First-principles data

orthorhombic WRuO₄ (Cmmm), (100) slab, 10.2 Å thick film
functional: DFT-PBE
mean distance to the nearest neighbour: 1.928 Å
distance between the film's outermost nuclei: 9.813 Å
shortest distance between two atoms: 1.799 Å

monoclinic NaLiAl₂O₄ (C2/m), (010) slab, 7.1 Å thick film
functional: DFT-PBEsol
mean distance to the nearest neighbour: 1.905 Å
distance between the film's outermost nuclei: 6.513 Å
shortest distance between two atoms: 1.760 Å

orthorhombic Fe₃CoB₂ (Fmm2), (110) slab, 5.3 Å thick film
functional: DFT (LDA)
mean distance to the nearest neighbour: 2.019 Å
distance between the film's outermost nuclei: 4.535 Å
shortest distance between two atoms: 1.946 Å

orthorhombic YIn₂N₃ (Immm), (001) slab, 19.9 Å thick film
functional: DFT-PBE
mean distance to the nearest neighbour: 2.318 Å
distance between the film's outermost nuclei: 18.24 Å
shortest distance between two atoms: 2.258 Å

tetragonal LaBiOSe₂ (P4/nmm), (101) slab, 7.9 Å thick film
functional: DFT-PBEsol
mean distance to the nearest neighbour: 2.518 Å
distance between the film's outermost nuclei: 6.819 Å
shortest distance between two atoms: 2.188 Å

orthorhombic InGaP₂ (Pmn2₁), (110) slab, 10.7 Å thick film
functional: DFT-PBEsol
mean distance to the nearest neighbour: 2.407 Å
distance between the film's outermost nuclei: 9.850 Å
shortest distance between two atoms: 2.271 Å

beta-InSe, nanosheet, thickness of 2 layers
functional: PBE+D3(BJ)
mean distance to the nearest neighbour: 2.662 Å
height between the outermost atoms: 13.77 Å
mean spacing of the layers: 8.386 Å

monoclinic HfTaPtSe₆ (Cm), nanosheet, 1-layer-thick film
functional: PBE+D3(BJ)
mean distance to the nearest neighbour: 2.549 Å
height between the outermost atoms: 3.332 Å
lattice constant a: 3.636 Å
lattice constant b: 18.47 Å

orthorhombic Al₂SeS (Pmn2₁), (100) slab, 7.5 Å thick film
functional: DFT-PBE
mean distance to the nearest neighbour: 2.289 Å
distance between the film's outermost nuclei: 6.311 Å
shortest distance between two atoms: 2.180 Å

trigonal Si₃CGe₂ (P3m1), (11-20) slab, 3.6 Å thick film
functional: DFT-PBEsol
mean distance to the nearest neighbour: 2.084 Å
distance between the film's outermost nuclei: 2.804 Å
shortest distance between two atoms: 1.806 Å

marcasite FeTe₂, (001) slab, 5.8 Å thick film
functional: DFT-PBEsol
remark: doubtful
mean distance to the nearest neighbour: 2.416 Å
distance between the film's outermost nuclei: 3.873 Å
shortest distance between two atoms: 2.374 Å

monoclinic CoNiAl₂ (P2₁), (100) slab, 9.1 Å thick film
functional: DFT-r2SCAN
mean distance to the nearest neighbour: 2.368 Å
distance between the film's outermost nuclei: 7.545 Å
shortest distance between two atoms: 2.322 Å

orthorhombic CdZn₄SSe₄ (Imm2), (100) slab, 4.1 Å thick film
functional: DFT-PBE
mean distance to the nearest neighbour: 2.378 Å
distance between the film's outermost nuclei: 2.908 Å
shortest distance between two atoms: 2.302 Å

orthorhombic Mo₂S₃Se (Pmn2₁), nanosheet, thickness of 2 layers
functional: PBE+D3(BJ)
mean distance to the nearest neighbour: 2.420 Å
height between the outermost atoms: 9.456 Å
mean spacing of the layers: 6.165 Å

ScAg2 (I4/mmm), (100) surface, 7.1 Å film
functional: DFT-PBE
mean distance to the nearest neighbour: 2.856 Å
distance between the film's outermost nuclei: 5.301 Å
shortest distance between two atoms: 2.831 Å

AgRhO2 (P63/mmc), (10-10) surface, 13.2 Å film
functional: DFT-PBEsol
mean distance to the nearest neighbour: 2.030 Å
distance between the film's outermost nuclei: 12.18 Å
shortest distance between two atoms: 1.971 Å

orthorhombic LaNiSi₂ (Cmcm), (001) slab, 6.2 Å thick film
functional: DFT-PBE
mean distance to the nearest neighbour: 2.536 Å
distance between the film's outermost nuclei: 4.278 Å
shortest distance between two atoms: 2.298 Å

Ru2PSb (Pmn21), (100) surface, 7.9 Å film
functional: DFT-PBE
mean distance to the nearest neighbour: 2.405 Å
distance between the film's outermost nuclei: 7.096 Å
shortest distance between two atoms: 2.240 Å

orthorhombic PtAuSn₈ (C222), (010) slab, 17.6 Å thick film
functional: DFT-PBE
mean distance to the nearest neighbour: 2.822 Å
distance between the film's outermost nuclei: 14.54 Å
shortest distance between two atoms: 2.767 Å

trigonal CoNiCu (P3m1), (11-20) slab, 6.2 Å thick film
functional: DFT-PBEsol
mean distance to the nearest neighbour: 2.370 Å
distance between the film's outermost nuclei: 4.933 Å
shortest distance between two atoms: 2.305 Å

pyrite-type PdSe₂, (100) slab, 9.5 Å thick film
functional: DFT-PBEsol
mean distance to the nearest neighbour: 2.450 Å
distance between the film's outermost nuclei: 7.708 Å
shortest distance between two atoms: 2.387 Å

monoclinic MgCu₂SnSe₄ (C2/m), (100) slab, 19.0 Å thick film
functional: DFT-PBE
mean distance to the nearest neighbour: 2.559 Å
distance between the film's outermost nuclei: 16.27 Å
shortest distance between two atoms: 2.463 Å

In3P2As (P3m1), (11-20) surface, 6.3 Å film
functional: DFT-r2SCAN
mean distance to the nearest neighbour: 2.551 Å
distance between the film's outermost nuclei: 4.854 Å
shortest distance between two atoms: 2.514 Å

InAuNiSn (P3m1), (11-20) surface, 8.4 Å film
functional: DFT-PBE
mean distance to the nearest neighbour: 2.599 Å
distance between the film's outermost nuclei: 6.386 Å
shortest distance between two atoms: 2.540 Å

rhombohedral In₂Al₅ (R-3m), (11-20) slab, 7.7 Å thick film
functional: DFT-PBE
mean distance to the nearest neighbour: 2.822 Å
distance between the film's outermost nuclei: 6.891 Å
shortest distance between two atoms: 2.689 Å

TaNbC2 (R-3m), (11-20) surface, 4.7 Å film
functional: DFT-PBEsol
mean distance to the nearest neighbour: 2.161 Å
distance between the film's outermost nuclei: 3.157 Å
shortest distance between two atoms: 2.108 Å

Sb2SeTe2 (R3m), sheet, 3 layers
functional: PBE+D3(BJ)
mean distance to the nearest neighbour: 2.948 Å
height between the outermost atoms: 26.74 Å
mean spacing of the layers: 9.753 Å

VO₂, (100)-cut slab, roughly 11 Å in thickness, outermost O sites occupied by S
functional: DFT-PBEsol
mean distance to the nearest neighbour: 1.899 Å
height between the outermost atoms: 12.09 Å
distance from a replaced site to the nearest atom of the rest of the film: 2.247 Å

β-Nb₃Br₈, nanosheet, 1-layer-thick film
functional: PBE+D3(BJ)
mean distance to the nearest neighbour: 2.625 Å
height between the outermost atoms: 3.748 Å
lattice constant a: 7.063 Å

tetragonal YMnAs₂ (P4/nmm), (100) slab, 3.9 Å thick film
functional: DFT-PBE
mean distance to the nearest neighbour: 2.523 Å
distance between the film's outermost nuclei: 2.834 Å
shortest distance between two atoms: 2.360 Å

wurtzite ZnO (P6₃mc), (10-10) slab, 11.2 Å thick film
functional: DFT-PBEsol
mean distance to the nearest neighbour: 1.921 Å
distance between the film's outermost nuclei: 9.368 Å
shortest distance between two atoms: 1.847 Å

Te-I, (0001) slab, 9.9 Å thick film
functional: DFT-r2SCAN
mean distance to the nearest neighbour: 2.773 Å
distance between the film's outermost nuclei: 6.972 Å
shortest distance between two atoms: 2.683 Å